Q: What does HSE06 ΔSCF on r²SCAN geometries give for the Nb–vacancy complex (Nb_{Hf}–V_{Hf}) in monoclinic HfO2 (P21/c, no. 14) (charge -3, atom: Nb with 7 O at 1.81 to 2.40 Å, part of the defect) (remark: such values missed their lab check, which had only other elements)?
A: The Nb 3d XPS chemical shift vs. Nb on the Hf site (q = +1) is -1.34 eV.